Relaxed structures from a DFT study of the gas-phase oxidative addition NbHCp2 + NH3 → NbH2(NH2)Cp2

They can include metastable forms and fragments. Learned potentials proposed many of the starting structures.

A free molecule (10 C, 14 H, 1 N and 1 Nb atoms, singlet), relaxed in ωB97X-D3(BJ):
26
pbc="F F F"
Nb 0.118 0.027 -0.268
C 0.788 2.344 -0.06
H 1.281 2.794 -0.917
C 1.43 1.626 0.979
H 2.503 1.506 1.105
C 0.419 1.129 1.849
H 0.59 0.554 2.757
C -0.84 1.539 1.34
H -1.811 1.336 1.785
C -0.612 2.291 0.153
H -1.371 2.767 -0.462
C -0.298 -1.796 1.247
H 0.021 -1.739 2.286
C -1.554 -1.385 0.732
H -2.375 -0.956 1.303
C -1.568 -1.657 -0.665
H -2.398 -1.482 -1.346
C -0.321 -2.239 -1.002
H 0.003 -2.503 -2.005
C 0.469 -2.323 0.171
H 1.468 -2.746 0.24
H -1.051 0.552 -1.434
H 1.802 -0.382 -0.271
N 0.95 0.215 -2.158
H 1.912 0.025 -2.382
H 0.446 0.505 -2.979
